DFT results

Compound & System & Theory & d(O_ads–Ir_surf), shortest [angstrom] & d(C_ads–Ir_surf), shortest [angstrom] & Longest O-C bond length in the adsorbate [angstrom] & Internal O-H bond length of the adsorbate [angstrom] \\
\hline
COOH adsorbed on Ir(211) precovered with 1.6 (Cp) per nm² & 1.82 nm² cell & rev-vdW-DF2 & 2.13 & 1.98 & 1.34 & 0.98 \\